Simulation summary

OH-terminated amorphous SiO$_{2}$ (4.1 OH nm⁻²), HfCl4 adsorbed on a full inhibitor layer of trimethoxy(phenyl)silane (bound by SiPh(OMe)3 + H* → SiC8H11O2* + CH4O; 2.1 per nm²), surface cell area 1.45 nm² by optB88-vdW//r²SCAN+rVV10 (remark: not checked against measurements; one patch of a glass that a learned potential made; the slab has a lower form) -> energy of molecular adsorption, with negative values meaning bound -1.38 eV